Hf₃TiN₄Se₂ (space group No. 8) by DFT-PBEsol -> E_form -1.63 eV atom⁻¹